Relaxed structures from a DFT study of Sc on Ga's site next to interstitial N in GaN (P63mc)

They can include metastable forms and reference structures, such as a clean host or a free molecule. Learned potentials proposed many of the starting structures, and made any amorphous part.

A periodic cell (Ga149N151Sc, charge -1), relaxed in DD-r2SCAN (18.4% exact exchange):
301
Lattice="15.8551 0 0 -7.9275 13.7309 0 0 0 15.4707" pbc="T T T"
Ga 0.008 1.831 -0.002
Ga 3.171 1.829 -0.001
Ga 6.336 1.829 0.004
Ga 9.496 1.823 0.023
Ga 4.748 4.58 0.006
Ga 7.909 4.583 0.023
Ga -3.169 7.328 0.007
Ga 3.167 7.326 -0.001
Ga 6.335 7.328 0.004
Ga 9.5 7.333 0.022
Ga -4.757 10.069 0.003
Ga -1.588 10.068 -0.001
Ga 1.581 10.068 -0.001
Ga 7.923 10.073 0.006
Ga -3.172 12.813 0
Ga -0.005 12.813 0
Ga 3.167 12.813 0.007
Ga 6.341 12.814 0.006
N 0.009 1.829 1.939
N 3.174 1.829 1.942
N 6.339 1.83 1.948
N 12.683 1.834 1.911
N -1.587 4.576 1.92
N 1.591 4.581 1.934
N 4.755 4.58 1.949
N 11.096 4.577 1.928
N -3.171 7.327 1.949
N 0.002 7.325 1.936
N 3.171 7.326 1.942
N 6.338 7.327 1.948
N -4.756 10.068 1.948
N -1.587 10.068 1.945
N 1.584 10.068 1.944
N 4.755 10.068 1.942
N 7.927 10.069 1.949
N -6.339 12.813 1.943
N -3.171 12.813 1.945
N -0.004 12.813 1.945
N 3.169 12.809 1.948
N 6.342 12.809 1.947
N 9.503 1.828 1.962
N 7.917 4.583 1.962
N 9.506 7.327 1.962
Ga 0.001 3.663 2.55
Ga 1.588 0.913 2.575
Ga 4.756 0.913 2.579
Ga 7.923 0.912 2.584
Ga 11.104 0.918 2.559
Ga 14.265 0.92 2.551
Ga 3.17 3.661 2.573
Ga 6.338 3.66 2.584
Ga 9.515 3.667 2.57
Ga 12.682 3.659 2.554
Ga -1.584 6.404 2.558
Ga 1.586 6.409 2.57
Ga 4.754 6.41 2.579
Ga 7.921 6.412 2.589
Ga 11.098 6.401 2.57
Ga -3.171 9.152 2.582
Ga -0.001 9.152 2.575
Ga 3.17 9.156 2.577
Ga 6.339 9.156 2.58
Ga 9.513 9.156 2.586
Ga -4.756 11.898 2.58
Ga -1.586 11.898 2.58
Ga 1.582 11.899 2.577
Ga 4.756 11.899 2.576
Ga 7.929 11.901 2.578
N 1.595 0.91 4.516
N 4.759 0.912 4.522
N 7.923 0.912 4.524
N 11.095 0.911 4.506
N 14.279 0.911 4.498
N 0.021 3.658 4.488
N 3.18 3.659 4.515
N 6.343 3.659 4.525
N 9.514 3.666 4.518
N 12.691 3.658 4.51
N -1.581 6.417 4.499
N 1.59 6.411 4.513
N 4.758 6.411 4.522
N 7.925 6.411 4.529
N 11.1 6.403 4.52
N -3.17 9.15 4.526
N 0.001 9.155 4.519
N 3.173 9.156 4.52
N 6.342 9.155 4.523
N 9.516 9.153 4.528
N -4.753 11.896 4.524
N -1.585 11.897 4.524
N 1.581 11.897 4.519
N 4.758 11.897 4.516
N 7.935 11.896 4.519
Ga 0.007 1.832 5.134
Ga 9.512 1.834 5.144
Ga 12.689 1.814 5.132
Ga -1.559 4.581 5.107
Ga 1.595 4.578 5.142
Ga 0.004 7.322 5.148
Ga 3.171 12.812 5.143
Ga 6.346 12.814 5.143
Ga 3.175 1.83 5.153
Ga 6.342 1.829 5.16
Ga 4.759 4.579 5.153
Ga 7.929 4.578 5.155
Ga 11.103 4.571 5.152
Ga -3.168 7.315 5.152
Ga 3.172 7.326 5.154
Ga 6.342 7.326 5.161
Ga 9.516 7.319 5.158
Ga -4.753 10.066 5.16
Ga -1.585 10.066 5.158
Ga 1.586 10.069 5.154
Ga 4.757 10.072 5.158
Ga 7.929 10.068 5.157
Ga -6.338 12.814 5.156
Ga -3.169 12.813 5.158
Ga 0 12.814 5.16
N -1.519 4.593 7.025
N 0.022 1.834 7.072
N 3.182 1.831 7.095
N 6.342 1.831 7.101
N 9.5 1.84 7.083
N 12.688 1.794 7.069
N 1.616 4.586 7.08
N 4.765 4.584 7.094
N 7.924 4.584 7.095
N 11.109 4.565 7.109
N -3.169 7.311 7.1
N 0.011 7.327 7.09
N 3.177 7.33 7.098
N 6.342 7.328 7.103
N 9.514 7.318 7.101
N -4.751 10.062 7.103
N -1.586 10.064 7.102
N 1.586 10.067 7.095
N 4.758 10.072 7.101
N 7.931 10.063 7.097
N -6.334 12.811 7.099
N -3.168 12.812 7.101
N -0.001 12.815 7.103
N 3.168 12.799 7.08
N 6.351 12.8 7.079
Ga 12.748 3.661 7.622
Ga 1.596 0.913 7.732
Ga 4.761 0.912 7.736
Ga 7.928 0.918 7.742
Ga 11.075 0.902 7.705
Ga 14.303 0.904 7.722
Ga 0.037 3.661 7.717
Ga 3.186 3.662 7.729
Ga 6.342 3.663 7.731
Ga 9.505 3.664 7.741
Ga -1.572 6.399 7.719
Ga 1.594 6.408 7.729
Ga 4.758 6.411 7.734
Ga 7.925 6.41 7.739
Ga 11.098 6.397 7.743
Ga -3.168 9.14 7.74
Ga 0.004 9.152 7.731
Ga 3.173 9.159 7.733
Ga 6.343 9.159 7.736
Ga 9.515 9.15 7.732
Ga -4.752 11.894 7.737
Ga -1.584 11.895 7.737
Ga 1.585 11.896 7.732
Ga 4.761 11.908 7.729
Ga 7.933 11.896 7.732
N 13.21 3.586 9.429
N 10.968 0.844 9.62
N 14.439 0.812 9.625
N 1.642 0.898 9.673
N 4.766 0.903 9.678
N 7.902 0.914 9.684
N 0.166 3.65 9.651
N 3.217 3.656 9.67
N 6.303 3.656 9.673
N 9.38 3.676 9.671
N -1.557 6.446 9.663
N 1.602 6.419 9.676
N 4.755 6.415 9.68
N 7.907 6.423 9.687
N 11.051 6.458 9.681
N -3.171 9.136 9.685
N 0.003 9.161 9.674
N 3.173 9.163 9.678
N 6.338 9.163 9.681
N 9.509 9.17 9.674
N -4.744 11.887 9.68
N -1.587 11.89 9.68
N 1.565 11.875 9.674
N 4.758 11.909 9.678
N 7.959 11.866 9.673
Ga 0.053 1.822 10.291
Ga 3.195 1.829 10.311
Ga 6.333 1.83 10.316
Ga 9.491 1.848 10.317
Sc 12.691 1.768 10.318
Ga -1.372 4.632 10.286
Ga 1.667 4.586 10.317
Ga 4.757 4.586 10.319
Ga 7.841 4.589 10.326
Ga -3.175 7.293 10.322
Ga 0.018 7.344 10.312
Ga 3.176 7.337 10.313
Ga 6.328 7.339 10.319
Ga 9.479 7.368 10.324
Ga -4.751 10.061 10.315
Ga -1.588 10.06 10.311
Ga 1.581 10.065 10.315
Ga 4.754 10.082 10.313
Ga 7.93 10.065 10.318
Ga -6.329 12.807 10.307
Ga -3.167 12.809 10.313
Ga -0.005 12.816 10.31
Ga 3.138 12.794 10.305
Ga 6.386 12.783 10.309
N 12.245 3.682 10.49
Ga 10.79 4.725 10.457
N 0.011 1.826 12.25
N -1.522 4.597 12.223
N 3.178 1.832 12.258
N 6.333 1.833 12.264
N 9.498 1.838 12.271
N 1.605 4.582 12.261
N 4.743 4.585 12.263
N 7.869 4.587 12.271
N -3.184 7.314 12.267
N 0.003 7.331 12.256
N 3.169 7.331 12.258
N 6.328 7.333 12.264
N 9.481 7.357 12.269
N -4.759 10.067 12.261
N -1.589 10.066 12.257
N 1.58 10.066 12.259
N 4.751 10.074 12.259
N 7.921 10.072 12.262
N -6.337 12.811 12.256
N -3.171 12.812 12.259
N -0.006 12.812 12.258
N 3.155 12.804 12.256
N 6.353 12.797 12.26
N 12.692 1.744 12.416
N 10.916 4.666 12.403
Ga 12.624 3.682 12.61
Ga 1.591 0.914 12.885
Ga 4.755 0.911 12.894
Ga 7.92 0.913 12.893
Ga 11.079 0.904 12.929
Ga 14.292 0.896 12.927
Ga 0.009 3.656 12.888
Ga 3.171 3.66 12.899
Ga 6.312 3.661 12.907
Ga -1.586 6.4 12.886
Ga 1.584 6.41 12.888
Ga 4.749 6.413 12.896
Ga 7.912 6.415 12.902
Ga -3.172 9.148 12.891
Ga -0.003 9.153 12.894
Ga 3.168 9.159 12.892
Ga 6.335 9.162 12.895
Ga 9.502 9.171 12.904
Ga -4.755 11.897 12.892
Ga -1.588 11.896 12.891
Ga 1.578 11.896 12.893
Ga 4.753 11.909 12.887
Ga 7.931 11.898 12.896
Ga 9.433 3.656 12.958
Ga 11.061 6.458 12.953
N 1.593 0.912 14.832
N 4.754 0.911 14.839
N 7.914 0.91 14.841
N 0.003 3.659 14.833
N 3.169 3.66 14.841
N 6.328 3.661 14.85
N 12.67 3.683 14.755
N -1.588 6.414 14.831
N 1.585 6.411 14.833
N 4.752 6.41 14.841
N 7.92 6.412 14.848
N -3.172 9.157 14.837
N -0.003 9.154 14.838
N 3.168 9.156 14.837
N 6.338 9.158 14.84
N 9.507 9.161 14.848
N -4.756 11.898 14.838
N -1.589 11.897 14.837
N 1.58 11.896 14.839
N 4.753 11.903 14.836
N 7.929 11.899 14.841
N 11.071 0.906 14.869
N 14.29 0.905 14.867
N 9.476 3.651 14.889
N 11.087 6.439 14.883
Ga 12.68 1.864 15.401
Ga -1.617 4.563 15.425
Ga 11.105 4.571 15.429
Ga 1.58 4.579 15.462
Ga -0.004 7.32 15.463
Ga 4.753 10.074 15.469
Ga -6.341 12.815 15.469

A periodic cell (Ga149N151Sc, charge +1, net moment 2 μB), relaxed in r2SCAN:
301
Lattice="15.919 0 0 -7.9595 13.7863 0 0 0 15.5531" pbc="T T T"
Ga 4.776 4.596 0
Ga 7.953 4.602 -0.001
Ga 11.128 4.604 -0.001
Ga 3.193 7.363 -0.001
Ga 6.367 7.353 -0.001
Ga 9.542 7.354 -0.001
Ga 4.771 10.097 -0.001
Ga 7.959 10.109 0
N 0.524 1.535 1.585
N 3.294 1.829 1.948
N 6.4 1.847 1.949
N -4.768 10.077 1.949
N -6.305 12.776 1.948
N 9.518 1.851 1.95
N 12.62 1.858 1.954
N -0.49 2.121 2.044
N 1.581 4.596 1.961
N 4.764 4.595 1.955
N 7.946 4.605 1.952
N 11.116 4.611 1.954
N -1.667 4.685 1.954
N -3.212 7.374 1.95
N -0.003 7.355 1.956
N 3.188 7.356 1.954
N 6.362 7.356 1.953
N 9.536 7.359 1.952
N -1.588 10.103 1.952
N 1.596 10.108 1.952
N 4.775 10.104 1.954
N 7.954 10.12 1.955
N -3.163 12.855 1.953
N 0.008 12.866 1.952
N 3.181 12.868 1.956
N 6.361 12.876 1.961
Ga 4.862 0.904 2.6
Ga 7.961 0.915 2.599
Ga 11.064 0.916 2.603
Ga 3.185 3.666 2.601
Ga 6.364 3.681 2.592
Ga 9.531 3.686 2.594
Ga 12.694 3.7 2.601
Ga 4.776 6.434 2.594
Ga 7.951 6.438 2.593
Ga 11.125 6.447 2.594
Ga -1.629 6.504 2.603
Ga 1.603 6.46 2.598
Ga -3.18 9.191 2.599
Ga 0.006 9.195 2.593
Ga 3.183 9.191 2.596
Ga 6.367 9.19 2.594
Ga 9.545 9.191 2.592
Ga -4.72 11.881 2.6
Ga -1.572 11.936 2.592
Ga 1.591 11.941 2.593
Ga 4.758 11.925 2.598
Ga 7.969 11.952 2.601
Ga 1.903 0.739 2.66
Ga 14.057 0.845 2.677
Ga -0.071 3.947 2.677
N 1.604 0.912 4.542
N 7.957 0.916 4.55
N 6.364 3.676 4.545
N 9.543 3.678 4.547
N 1.591 6.435 4.549
N 4.773 6.434 4.546
N 7.955 6.436 4.546
N 11.138 6.439 4.547
N -3.182 9.194 4.55
N 0.002 9.191 4.546
N 3.183 9.191 4.547
N 6.366 9.193 4.546
N 9.55 9.194 4.545
N -1.586 11.944 4.545
N 1.592 11.946 4.546
N 4.773 11.948 4.549
N 4.783 0.914 4.552
N 11.13 0.919 4.555
N 14.297 0.913 4.576
N -0.01 3.705 4.576
N 3.177 3.673 4.552
N 12.727 3.681 4.555
N -1.599 6.444 4.555
N -4.768 11.944 4.552
N 7.959 11.955 4.552
Ga -0.007 1.842 5.161
Ga 3.202 1.844 5.206
Ga 6.373 1.841 5.192
Ga 9.539 1.843 5.195
Ga 12.704 1.852 5.218
Ga -1.62 4.615 5.218
Ga 1.603 4.608 5.21
Ga 4.778 4.599 5.185
Ga 7.953 4.6 5.187
Ga 11.127 4.604 5.188
Ga -3.194 7.36 5.195
Ga -0.002 7.359 5.191
Ga 3.186 7.356 5.189
Ga 6.365 7.354 5.186
Ga 9.544 7.356 5.187
Ga -4.776 10.103 5.192
Ga -1.589 10.109 5.189
Ga 1.592 10.11 5.188
Ga 4.774 10.106 5.189
Ga 7.957 10.106 5.185
Ga -6.364 12.848 5.206
Ga -3.173 12.861 5.19
Ga 0.002 12.865 5.189
Ga 3.177 12.865 5.191
Ga 6.362 12.851 5.21
N 0 1.838 7.12
N 3.182 1.836 7.149
N 6.368 1.84 7.14
N 9.548 1.841 7.143
N 4.775 4.597 7.135
N 7.956 4.598 7.138
N 11.137 4.599 7.138
N -3.188 7.353 7.143
N -0.001 7.354 7.14
N 3.183 7.353 7.139
N 6.365 7.354 7.138
N 9.547 7.354 7.138
N -4.778 10.108 7.14
N -1.591 10.109 7.139
N 1.592 10.11 7.139
N 4.775 10.11 7.139
N 7.958 10.109 7.135
N -6.367 12.869 7.149
N -3.18 12.865 7.137
N 0.001 12.867 7.139
N 3.182 12.867 7.14
N 12.731 1.841 7.159
N -1.596 4.597 7.159
N 1.589 4.595 7.153
N 6.366 12.87 7.153
Ga 1.585 0.923 7.787
Ga 4.783 0.914 7.776
Ga 7.958 0.918 7.779
Ga 11.134 0.916 7.783
Ga 14.331 0.924 7.788
Ga -0.003 3.671 7.788
Ga 3.189 3.681 7.778
Ga 6.367 3.679 7.778
Ga 9.545 3.68 7.78
Ga 12.722 3.684 7.786
Ga -1.594 6.443 7.783
Ga 1.591 6.441 7.781
Ga 4.775 6.435 7.778
Ga 7.956 6.435 7.778
Ga 11.137 6.437 7.78
Ga -3.183 9.192 7.779
Ga 0.001 9.193 7.78
Ga 3.183 9.191 7.779
Ga 6.366 9.19 7.778
Ga 9.549 9.19 7.778
Ga -4.768 11.944 7.776
Ga -1.588 11.946 7.779
Ga 1.59 11.946 7.78
Ga 4.769 11.945 7.781
Ga 7.958 11.941 7.778
N 4.783 0.914 9.722
N 7.96 0.917 9.728
N 11.138 0.916 9.73
N 3.189 3.681 9.723
N 6.367 3.678 9.729
N 9.548 3.678 9.731
N 12.726 3.681 9.731
N -1.592 6.44 9.73
N 1.591 6.438 9.729
N 4.775 6.434 9.729
N 7.957 6.435 9.729
N 11.14 6.435 9.731
N -3.182 9.191 9.728
N 0.001 9.191 9.731
N 3.183 9.191 9.729
N 6.366 9.191 9.729
N 9.55 9.191 9.729
N -4.768 11.943 9.722
N -1.589 11.946 9.729
N 1.592 11.947 9.731
N 4.771 11.946 9.729
N 7.957 11.941 9.723
N 1.585 0.923 9.751
N 14.334 0.925 9.753
N -0.002 3.667 9.753
Ga 3.202 1.845 10.346
Ga -6.364 12.848 10.346
Ga 0 1.838 10.417
Ga 6.372 1.84 10.365
Ga 9.547 1.841 10.367
Ga 12.721 1.844 10.357
Ga -1.604 4.604 10.357
Ga 1.602 4.603 10.356
Ga 4.779 4.599 10.37
Ga 7.957 4.598 10.369
Ga 11.135 4.6 10.373
Ga -3.188 7.355 10.367
Ga 0 7.356 10.371
Ga 3.186 7.355 10.368
Ga 6.366 7.353 10.369
Ga 9.548 7.353 10.369
Ga -4.775 10.105 10.365
Ga -1.591 10.109 10.368
Ga 1.592 10.11 10.369
Ga 4.774 10.107 10.368
Ga 7.958 10.105 10.37
Ga -3.179 12.864 10.365
Ga 0.001 12.866 10.368
Ga 3.181 12.865 10.371
Ga 6.366 12.854 10.356
N 6.378 1.842 12.315
N 9.545 1.843 12.317
N 12.708 1.849 12.305
N 3.223 1.85 12.289
N -1.615 4.613 12.305
N 1.612 4.612 12.305
N 4.777 4.598 12.323
N 7.957 4.598 12.321
N 11.136 4.599 12.325
N -3.191 7.355 12.317
N 0.001 7.352 12.324
N 3.188 7.356 12.32
N 6.366 7.353 12.321
N 9.547 7.353 12.321
N -4.774 10.098 12.315
N -1.59 10.108 12.32
N 1.593 10.109 12.322
N 4.775 10.104 12.32
N 7.958 10.107 12.323
N -6.359 12.827 12.289
N 6.363 12.842 12.305
N -3.179 12.864 12.317
N 0.003 12.866 12.32
N 3.184 12.866 12.324
N 0.005 1.835 12.449
Ga 1.69 0.862 12.887
Ga 14.246 0.876 12.919
Ga -0.003 3.767 12.919
Ga 4.801 0.915 12.954
Ga 7.961 0.917 12.956
Ga 11.122 0.918 12.959
Ga 3.19 3.677 12.957
Ga 6.369 3.677 12.959
Ga 9.545 3.679 12.96
Ga 12.724 3.682 12.96
Ga 1.599 6.448 12.962
Ga 4.777 6.435 12.961
Ga 7.957 6.435 12.959
Ga 11.138 6.438 12.96
Ga -1.601 6.452 12.959
Ga -3.181 9.19 12.956
Ga 0.002 9.193 12.961
Ga 3.184 9.191 12.959
Ga 6.367 9.188 12.961
Ga 9.551 9.189 12.959
Ga -4.759 11.928 12.954
Ga -1.586 11.944 12.958
Ga 1.591 11.945 12.961
Ga 4.766 11.934 12.962
Ga 7.962 11.942 12.957
N 1.784 0.808 14.809
N 14.179 0.845 14.87
N 4.828 0.908 14.905
N 7.963 0.913 14.906
N 11.103 0.916 14.909
N 3.177 3.668 14.919
N 6.366 3.678 14.914
N 9.543 3.68 14.914
N 12.728 3.68 14.919
N -0.01 3.841 14.87
N 4.776 6.433 14.915
N 7.955 6.436 14.912
N 11.136 6.439 14.914
N -1.609 6.47 14.909
N 1.605 6.459 14.917
N -3.177 9.19 14.906
N 0.004 9.193 14.913
N 3.183 9.191 14.912
N 6.368 9.191 14.915
N 9.549 9.191 14.914
N -4.74 11.907 14.905
N -1.579 11.94 14.911
N 1.592 11.944 14.913
N 4.76 11.924 14.917
N 7.963 11.957 14.919
Sc 0.032 1.819 15.094
Ga 3.246 1.818 15.538
Ga 6.392 1.84 15.548
Ga 12.677 1.838 15.55
Ga -1.621 4.646 15.55
Ga -0.002 7.36 15.55
Ga -4.765 10.088 15.548
Ga -1.588 10.106 15.549
Ga -6.32 12.823 15.538
Ga -3.166 12.857 15.545
Ga 0.005 12.865 15.549
Ga 3.176 12.865 15.55
Ga 9.532 1.843 15.55
Ga 1.602 4.63 15.551
Ga -3.198 7.367 15.55
Ga 1.593 10.109 15.551
Ga 6.342 12.84 15.551

A periodic cell (Ga149N151Sc, net moment 1 μB), relaxed in r2SCAN:
301
Lattice="15.919 0 0 -7.9595 13.7863 0 0 0 15.5531" pbc="T T T"
Ga 3.207 1.809 0.001
Ga 12.69 1.834 -0.001
Ga 4.768 4.591 0.001
Ga 7.951 4.601 -0.001
Ga 3.19 7.363 0
Ga 6.365 7.353 0
Ga 9.542 7.357 -0.001
Ga 4.771 10.101 0
Ga 7.959 10.117 0.001
N 0.649 1.623 1.645
N -0.57 2.148 1.843
N -1.682 4.703 1.949
N 3.32 1.818 1.962
N 6.409 1.846 1.95
N 9.519 1.851 1.95
N 12.606 1.86 1.953
N 1.567 4.588 1.961
N 4.761 4.595 1.956
N 7.943 4.606 1.953
N 11.109 4.615 1.951
N -3.214 7.38 1.95
N -0.003 7.357 1.953
N 3.183 7.354 1.955
N 6.36 7.358 1.954
N 9.534 7.362 1.953
N -4.768 10.081 1.95
N -1.586 10.103 1.953
N 1.597 10.108 1.952
N 4.775 10.111 1.955
N 7.953 10.124 1.957
N -6.302 12.787 1.959
N -3.156 12.851 1.956
N 0.01 12.865 1.953
N 3.181 12.868 1.954
N 6.367 12.893 1.96
Ga 4.868 0.902 2.603
Ga 7.966 0.915 2.598
Ga 11.073 0.917 2.601
Ga 14.124 0.909 2.646
Ga 3.174 3.652 2.591
Ga 6.36 3.679 2.59
Ga 9.53 3.685 2.591
Ga 12.693 3.699 2.587
Ga -0.102 3.863 2.633
Ga 1.593 6.442 2.592
Ga 4.772 6.432 2.591
Ga 7.949 6.44 2.592
Ga 11.125 6.448 2.591
Ga -1.628 6.502 2.601
Ga -3.181 9.195 2.597
Ga 0.008 9.193 2.591
Ga 3.185 9.191 2.594
Ga 6.367 9.195 2.592
Ga 9.545 9.196 2.591
Ga -4.725 11.891 2.599
Ga -1.57 11.935 2.592
Ga 1.596 11.941 2.591
Ga 4.772 11.944 2.592
Ga 7.972 11.966 2.596
Ga 1.882 0.764 2.703
N 3.18 3.669 4.549
N 6.365 3.675 4.545
N 9.544 3.678 4.546
N 12.727 3.68 4.546
N 1.591 6.433 4.546
N 4.774 6.433 4.545
N 7.955 6.436 4.546
N 11.138 6.439 4.545
N 0.004 9.19 4.545
N 3.184 9.19 4.546
N 6.366 9.192 4.545
N 9.551 9.194 4.545
N -1.582 11.942 4.547
N 1.595 11.945 4.546
N 4.776 11.948 4.546
N 1.623 0.899 4.595
N 4.794 0.911 4.558
N 7.962 0.915 4.551
N 11.132 0.918 4.555
N 14.307 0.913 4.567
N -0.008 3.69 4.553
N -1.597 6.444 4.554
N -3.18 9.192 4.55
N -4.762 11.939 4.555
N 7.963 11.953 4.552
Ga 0 1.836 5.159
Ga 3.213 1.842 5.214
Ga 6.378 1.84 5.194
Ga 9.545 1.842 5.193
Ga 12.715 1.848 5.202
Ga -1.611 4.606 5.198
Ga 1.596 4.598 5.19
Ga 4.775 4.596 5.181
Ga 7.954 4.599 5.185
Ga 11.132 4.602 5.183
Ga -3.192 7.357 5.192
Ga 0 7.356 5.187
Ga 3.184 7.353 5.184
Ga 6.364 7.354 5.185
Ga 9.545 7.356 5.185
Ga -4.773 10.102 5.192
Ga -1.587 10.107 5.188
Ga 1.593 10.109 5.186
Ga 4.775 10.108 5.185
Ga 7.958 10.108 5.183
Ga -6.358 12.84 5.216
Ga -3.17 12.859 5.193
Ga 0.005 12.864 5.189
Ga 3.182 12.865 5.188
Ga 6.366 12.858 5.197
N 0.002 1.837 7.119
N 6.372 1.84 7.143
N 9.549 1.841 7.142
N 12.732 1.84 7.147
N -1.595 4.597 7.144
N 1.59 4.594 7.14
N 4.776 4.597 7.133
N 7.956 4.598 7.137
N 11.137 4.599 7.134
N -3.188 7.353 7.141
N 0 7.354 7.137
N 3.183 7.353 7.136
N 6.365 7.354 7.137
N 9.547 7.354 7.137
N -4.776 10.106 7.141
N -1.59 10.108 7.14
N 1.592 10.109 7.138
N 4.775 10.109 7.137
N 7.958 10.107 7.134
N -3.178 12.863 7.141
N 0.002 12.866 7.14
N 3.183 12.866 7.138
N 6.367 12.867 7.145
N 3.191 1.838 7.156
N -6.364 12.86 7.157
Ga 1.589 0.92 7.779
Ga 4.786 0.914 7.781
Ga 7.961 0.918 7.781
Ga 11.138 0.917 7.778
Ga 14.331 0.922 7.777
Ga -0.001 3.671 7.777
Ga 3.188 3.681 7.776
Ga 6.366 3.679 7.779
Ga 9.547 3.68 7.778
Ga 12.726 3.682 7.776
Ga -1.593 6.439 7.776
Ga 1.591 6.436 7.774
Ga 4.775 6.434 7.776
Ga 7.956 6.435 7.777
Ga 11.138 6.435 7.778
Ga -3.183 9.191 7.78
Ga 0.002 9.191 7.779
Ga 3.184 9.19 7.777
Ga 6.366 9.19 7.777
Ga 9.549 9.19 7.779
Ga -4.767 11.942 7.782
Ga -1.587 11.945 7.781
Ga 1.593 11.946 7.78
Ga 4.772 11.946 7.777
Ga 7.957 11.941 7.779
N 1.587 0.922 9.736
N 4.783 0.915 9.726
N 7.96 0.918 9.73
N 11.137 0.917 9.726
N 14.329 0.922 9.735
N -0.002 3.674 9.734
N 3.188 3.682 9.72
N 6.366 3.678 9.73
N 9.548 3.679 9.729
N 12.726 3.681 9.721
N -1.593 6.441 9.724
N 1.591 6.439 9.723
N 4.775 6.434 9.729
N 7.957 6.435 9.73
N 11.139 6.435 9.729
N -3.183 9.192 9.729
N 0.001 9.191 9.73
N 3.183 9.191 9.728
N 6.366 9.191 9.729
N 9.549 9.191 9.73
N -4.768 11.944 9.726
N -1.589 11.947 9.731
N 1.592 11.947 9.731
N 4.771 11.946 9.725
N 7.957 11.941 9.722
Ga -6.367 12.855 10.35
Ga -0.002 1.84 10.394
Ga 3.195 1.843 10.35
Ga 6.37 1.839 10.369
Ga 9.548 1.84 10.368
Ga 12.725 1.844 10.354
Ga -1.603 4.603 10.353
Ga 1.599 4.601 10.354
Ga 4.776 4.597 10.372
Ga 7.956 4.597 10.37
Ga 11.137 4.599 10.37
Ga -3.188 7.355 10.367
Ga 0 7.354 10.368
Ga 3.184 7.354 10.368
Ga 6.365 7.354 10.37
Ga 9.548 7.354 10.37
Ga -4.776 10.108 10.369
Ga -1.591 10.109 10.37
Ga 1.592 10.11 10.37
Ga 4.775 10.109 10.369
Ga 7.958 10.108 10.372
Ga -3.181 12.865 10.371
Ga 0.001 12.867 10.37
Ga 3.183 12.867 10.37
Ga 6.366 12.859 10.356
N 3.21 1.849 12.289
N 6.372 1.841 12.318
N 9.545 1.843 12.317
N 12.711 1.849 12.298
N -1.616 4.614 12.296
N 1.61 4.611 12.297
N 4.775 4.597 12.324
N 7.955 4.599 12.321
N 11.136 4.6 12.322
N -3.192 7.358 12.316
N 0 7.353 12.32
N 3.186 7.356 12.319
N 6.365 7.354 12.322
N 9.546 7.355 12.321
N -4.776 10.105 12.318
N -1.591 10.11 12.32
N 1.592 10.11 12.321
N 4.774 10.107 12.32
N 7.957 10.109 12.324
N -6.364 12.838 12.288
N 6.364 12.846 12.299
N -3.182 12.866 12.32
N 0.001 12.867 12.321
N 3.184 12.868 12.321
N -0.003 1.842 12.379
Ga 1.648 0.885 12.908
Ga 14.272 0.891 12.923
Ga -0.004 3.743 12.915
Ga 4.785 0.919 12.96
Ga 7.959 0.919 12.958
Ga 11.13 0.921 12.959
Ga 3.183 3.673 12.961
Ga 6.366 3.677 12.962
Ga 9.545 3.679 12.96
Ga 12.728 3.68 12.957
Ga -1.601 6.446 12.957
Ga 1.596 6.442 12.962
Ga 4.774 6.434 12.962
Ga 7.956 6.435 12.96
Ga 11.138 6.438 12.96
Ga -3.185 9.193 12.958
Ga 0 9.192 12.96
Ga 3.184 9.191 12.96
Ga 6.366 9.191 12.963
Ga 9.55 9.192 12.962
Ga -4.771 11.94 12.959
Ga -1.59 11.947 12.961
Ga 1.592 11.948 12.961
Ga 4.772 11.942 12.962
Ga 7.961 11.95 12.96
N 1.744 0.828 14.805
N 14.169 0.835 14.845
N -0.01 3.873 14.836
N 4.814 0.913 14.909
N 7.959 0.915 14.907
N 11.101 0.918 14.907
N 3.175 3.667 14.921
N 6.364 3.678 14.915
N 9.541 3.681 14.913
N 12.726 3.681 14.914
N 4.775 6.432 14.916
N 7.954 6.436 14.913
N 11.134 6.441 14.913
N -1.615 6.477 14.906
N 1.606 6.465 14.915
N -3.182 9.197 14.907
N 0.002 9.195 14.912
N 3.184 9.192 14.913
N 6.368 9.191 14.916
N 9.548 9.193 14.915
N -4.751 11.919 14.909
N -1.582 11.943 14.912
N 1.591 11.945 14.913
N 4.758 11.923 14.916
N 7.962 11.957 14.92
Sc -0.02 1.874 15.318
Ga -1.618 4.645 15.547
Ga 1.595 4.629 15.548
Ga 11.131 4.602 15.55
Ga -0.004 7.359 15.547
Ga -4.771 10.1 15.55
Ga -1.59 10.109 15.55
Ga 1.593 10.11 15.55
Ga -6.331 12.858 15.546
Ga -3.173 12.862 15.547
Ga 3.178 12.869 15.548
Ga 6.342 12.851 15.547
Ga 6.381 1.838 15.55
Ga 9.532 1.842 15.55
Ga -3.2 7.371 15.55
Ga 0.003 12.867 15.55
